r2SCAN+U+rVV10 run on Ni2GeO4 (Fd-3m), (100) surface (remark: about 0.9 eV less on a face of like energy) finished: semi-local DFT electron affinity (EA) = 4.70 eV, ionization energy (IE) calculated with a semilocal XC functional = 7.51 eV
r2SCAN+rVV10 run on PtSiSb (Pbca, No. 61), (001) face finished: semi-local DFT electron affinity (EA) = 4.86 eV, ionization energy (IE) calculated with a semilocal XC functional = 5.07 eV
r2SCAN+rVV10 run on ordered ZnSiAs1.5P0.5 (C2, No. 5), (11-1) face finished: semi-local DFT electron affinity (EA) = 3.97 eV, ionization energy (IE) calculated with a semilocal XC functional = 5.29 eV
r2SCAN+rVV10 run on SiNF (Pmn2_1, No. 31), (010) face finished: semi-local DFT electron affinity (EA) = 2.57 eV, ionization energy (IE) calculated with a semilocal XC functional = 8.49 eV
r2SCAN+rVV10 run on actinium aluminum sulfide Ac3AlS6 (Cmc2_1, No. 36), (110) face (remark: about 0.5 eV less on a face of like energy) finished: semi-local DFT electron affinity (EA) = 2.74 eV, ionization energy (IE) calculated with a semilocal XC functional = 5.54 eV
r2SCAN+rVV10 run on CsYZnTe3 (Cmcm), (010) surface finished: semi-local DFT electron affinity (EA) = 1.08 eV, ionization energy (IE) calculated with a semilocal XC functional = 2.69 eV
r2SCAN+rVV10 run on RbCu2VS4 (Ama2), (010) surface finished: semi-local DFT electron affinity (EA) = 3.09 eV, ionization energy (IE) calculated with a semilocal XC functional = 4.35 eV
r2SCAN+rVV10 run on Bi2OSe2 (P4/nmm, No. 129), (001) face finished: semi-local DFT electron affinity (EA) = 4.59 eV, ionization energy (IE) calculated with a semilocal XC functional = 5.55 eV
r2SCAN+rVV10 run on orthorhombic lead dichloride, (001) face finished: semi-local DFT electron affinity (EA) = 2.73 eV, ionization energy (IE) calculated with a semilocal XC functional = 6.99 eV
r2SCAN+rVV10 run on potassium magnesium arsenide KMgAs (P4/nmm, No. 129), (001) face finished: semi-local DFT electron affinity (EA) = 0.31 eV, ionization energy (IE) calculated with a semilocal XC functional = 2.14 eV
r2SCAN+rVV10 run on rubidium mercury tin telluride Rb2HgSnTe4 (I-42m, No. 121), (110) face (remark: about 2.0 eV more on a face of like energy) finished: semi-local DFT electron affinity (EA) = 2.55 eV, ionization energy (IE) calculated with a semilocal XC functional = 3.32 eV
r2SCAN+rVV10 run on BaTeS3 (Pnma, No. 62), (011) face (remark: about 0.7 eV more on a face of like energy) finished: semi-local DFT electron affinity (EA) = 2.85 eV, ionization energy (IE) calculated with a semilocal XC functional = 4.97 eV